Simulation summary

| Formula | Space group | Method | Remark | Surface energy [J/m²] |
|---|---|---|---|---|
| (100) LaFe4P2 surface | P42/mnm, no. 136 | r2SCAN | - | 1.5 |
| (10-10) CaPd5 surface | P6/mmm, no. 191 | r2SCAN | - | 1.4 |
| (100) Mg14Cd7Zn14GeSe34 surface | Cm, no. 8 | r2SCAN | may be polar | 0.6 |
| (10-13) Ta2WC3 surface | P-3m1, no. 164 | r2SCAN | - | 1.8 |